Computed values

Task: estimate the r2SCAN+rVV10 result for the etch step (*O)SiF3 + HF(g) + HF(g) → *OH + HF(g) + SiF4(g) (HF breaking the last Si-O back bond, with a second HF as the proton's relay; once the site has reacted with 1 HF) on amorphous SiO<sub>2</sub> surface with 4.1 fluorine atoms per square nanometer (four-coordinate Si site, Si-F = 1.56/1.57/1.57 Å and Si-O = 1.61 Å in the initial state, 1.61 Å bond dissociates, 1.45 nm² periodic cell) (remark: one patch of a glass that a learned potential made; one site of one small amorphous model; the surface is metastable, as it has a lower form).
Answer: Δμ<sub>z</sub> per cell (TS − initial surface, z pointing out of the surface) 0.09 e Å and change in supercell dipole along the outward surface normal, from the pre-reaction surface to the post-reaction surface free of gaseous products 0.42 e Å

Task: estimate the HSE06 hybrid DFT result for Ni at an interstitial site adjacent to a substitutional Al atom in diamond cubic silicon (Fd-3m, cubic) (charge 0, spin 1/2, about Cs symmetry, nucleus: Si with 4 Si at 2.34 to 2.36 Å, 4.51 Å from the atom with the most spin, mean of 2 alike) (remark: the isotropic part lacks core polarization).
Answer: ²⁹Si a<sub>iso</sub> -16.4 MHz and ²⁹Si anisotropic HFCC A<sub>aniso</sub> (A∥ = A<sub>iso</sub> + 2A_aniso) -3.02 MHz

Task: estimate the r2SCAN ΔSCF on r2SCAN+rVV10 geometries result for an F atom (bonded to Hf of the surface) of reacted hexafluorobutadiene (split into C4F5 (on Hf and O) and F (on Hf)) on pristine monoclinic HfO<sub>2</sub>(-111) (coverage = 0.76/nm2) (remark: not checked against measurements; other products may be lower).
Answer: F 1s core-level shift relative to F bonded to C in gas-phase C<sub>4</sub>F<sub>6</sub> (heavy-atom neighbor at 1.35 Å) -4.96 eV, initial-state part of the F 1s shift (relative to F bonded to C in gaseous C4F6, 1.35 Å from its heavy neighbour) -3.09 eV and final-state (screening) part of the F 1s shift (relative to F bonded to C in gaseous C4F6, 1.35 Å from its heavy neighbour) -1.87 eV

Q: What does harmonic transition-state theory on r2SCAN+rVV10//rev-vdW-DF2 give for Al(CH<sub>3</sub>)I<sub>2</sub>* dissociation into AlI<sub>2</sub>* and CH<sub>3</sub>* on Mo(321) (remark: the same calculation in rev-vdW-DF2 missed its lab check on barriers; a bond is so stretched that an adsorbate may be little more than its pieces; only an estimate, as no saddle converged; a reactant or product has no intact minimum)?
A: The log10 of the site-normalized backward rate constant in s⁻¹ at unit coverages, 300 °C is 4.0.

Task: estimate the r2SCAN meta-GGA result for a Ga atom (neighbours O at 1.80, 1.85 and 1.90 Å; H at 1.60 Å; nearest metal In at 2.95 Å; 1.6 Å from the defect) at an O vacancy holding one H (charge -1; as H on metal; the missing O was bonded to 2 In and 1 Ga; nearest metals Ga at 2.1 Å, Ga at 2.3 Å, In at 2.6 Å, In at 2.8 Å and In at 3.5 Å) in amorphous InGaZnO4 (remark: such values missed their lab check; a learned potential made the glass; it may ionize in a larger cell; metals trap two of the electrons, and in HSE06 such forms are almost never as stable as charge +1).
Answer: ⁷¹Ga NMR quadrupolar coupling parameter C_Q 21.8 MHz and quadrupolar asymmetry parameter η<sub>Q</sub> 0.82

Task: estimate the ωB97M-V//ωB97X-D3(BJ) result for the dissociation of an isolated MoH<sub>2</sub>F<sub>4</sub> molecule into MoH<sub>2</sub>F<sub>3</sub> and F⁻ upon capture of a free electron (remark: not checked against measurements).
Answer: thermodynamic energy threshold E<sub>thr</sub> at 0 K 0.23 eV

Task: estimate the optB88-vdW//r2SCAN+rVV10 result for (1-ethyl-1,4-cyclohexadiene)(ethylbenzene)ruthenium adsorbed on a full inhibitor layer of aniline (bound by aniline → C6H6N* + ½ H2; 1.9 per nm²), less one molecule per cell, on clean Ru(0001) surface (surface cell area 1.57 nm²) (remark: not checked against measurements).
Answer: adsorption energy for molecular (undissociated) adsorption, negative if favourable -2.60 eV

Task: estimate the scalar-relativistic MP2 result for an isolated neutral B–Si atom pair (zero of energy at infinitely separated atoms, lowest electronic state obtained) (remark: not checked against measurements).
Answer: interatomic potential energy U(r) at r = 0.7 Å 78.32 eV, interatomic potential energy U(r) at r = 0.8 Å 51.27 eV, interatomic potential energy U(r) at r = 0.9 Å 34.45 eV, interatomic potential energy U(r) at r = 1 Å 22.94 eV, interatomic potential energy U(r) at r = 1.1 Å 14.70 eV and interatomic potential energy U(r) at r = 1.2 Å 8.887 eV

Q: What does ωB97M-V without VV10//ωB97X-D3(BJ) give for gaseous AlBr3(py) (name: tribromo(pyridine)aluminium)?
A: The permanent dipole moment (PDM) is 8.91 D.

Q: What does PBEsol at r2SCAN's lattice give for Cl on O's site next to interstitial H in alpha-Al2O3 (R-3c) (charge 0, C1 symmetry)?
A: The d<sub>min</sub>(H–Al) at the defect (80-atom host supercell, 1 k-point) is 1.573 angstrom.